DFT (PBEsol) gives the (010) face of calcium thiosilicate (Ca2SiS4) [No. 70] (slab thickness = 11.9 Å) an electron affinity of 3.28 eV. r2SCAN+SOC gives the (100) face of Al1 As2 In2 Sb1 [No. 119] (slab thickness = 10.8 Å) an electron affinity of 4.07 eV. r2SCAN+D3(BJ) gives the (11-20) face of Hg1 S2 Se1 Zn2 [No. 160] (slab thickness = 7.9 Å) an electron affinity of 4.09 eV. r2SCAN+SOC gives the (010) face of Au1 Ba1 Sb1 Se3 [No. 11] (slab thickness = 6.1 Å) an electron affinity of 3.66 eV. HSE06 hybrid DFT predicts that the (010) face of Bi1 O8 Sb1 Y2 [No. 65] (slab thickness = 7.2 Å) has an electron affinity of 5.96 eV. HSE06 hybrid DFT predicts that the (11-20) face of ordered NaNbSe1.5S0.5 [No. 156] (slab thickness = 5.2 Å) has an electron affinity of 3.84 eV. r2SCAN+rVV10 predicts that the (010) face of LiC2HO2 [No. 2] (slab thickness = 14.1 Å) has an electron affinity of 3.21 eV. vdW-DF3-opt2 gives the (001) surface of GaAlCl4 [P21/c] (4.7 Å film) an electron affinity of 2.81 eV. MS1 predicts that a (100) film of Bi2 Cs1 F7 (roughly 7 angstroms thick, using the ordered phase's crystallographic axes) has an electron affinity of 2.64 eV. HSEsol gives the (010) surface of BaMo2F8 [Immm] (8.3 Å film) (remark: not the ground state) an electron affinity of 3.05 eV. r2SCAN+D3(BJ) gives the (100) face of Na2 Rb1 Se4 Ta1 [No. 121] (slab thickness = 3.8 Å) an electron affinity of 3.19 eV. r2SCAN+rVV10 gives the (010) face of α-lead(IV) oxide (slab thickness = 5.9 Å) an electron affinity of 6.95 eV. DFT (PBEsol) predicts that the (010) surface of In2F3 [C2/m] (8.6 Å film) has an electron affinity of 3.83 eV. r2SCAN meta-GGA gives the (110) face of calcium silicon nitride (CaSiN2) [No. 122] (slab thickness = 7.4 Å) an electron affinity of 1.50 eV. r2SCAN meta-GGA gives the (100) face of ordered In0.8Ga0.2P0.8As0.2 [No. 119] (slab thickness = 8.2 Å) an electron affinity of 3.91 eV. r2SCAN meta-GGA predicts that the (10-10) surface of ZnPbF6 [R-3] (4.6 Å film) has an electron affinity of 8.23 eV. HISS predicts that the (0001) face of Mg1 Ni1 O3 [No. 148] (slab thickness = 9.0 Å) has an electron affinity of 5.89 eV. WC predicts that the (010) face of Ag2 Cd1 S3 Se1 Si1 [No. 8] (slab thickness = 7.8 Å) has an electron affinity of 4.32 eV. DFT (PBEsol) predicts that the (100) face of Hg2 Mg1 Se3 [No. 44] (slab thickness = 6.5 Å) has an electron affinity of 4.26 eV. EV93 predicts that the (001) surface of CoPSe [P213] (13.8 Å film) has an electron affinity of 4.36 eV. DFT (PBEsol) gives the (100) face of Cu1 O1 S1 Sc1 [No. 129] (slab thickness = 14.4 Å) (remark: doubtful: the cells may differ in a second way, such as a distortion that only some of them made, so their differences needn't come from the stated change) an electron affinity of 2.69 eV. DFT (PBEsol) predicts that the (100) face of ordered Mg0.5Zn0.5O [No. 115] (slab thickness = 14.6 Å) has an electron affinity of 3.84 eV. vdW-DF3-opt1 gives the (010) surface of In2AlP3 [Cmc21] (10.5 Å film) an electron affinity of 4.08 eV. r2SCAN meta-GGA gives the (10-10) face of S2 Se1 Zn3 [No. 157] (slab thickness = 17.3 Å) an electron affinity of 3.50 eV.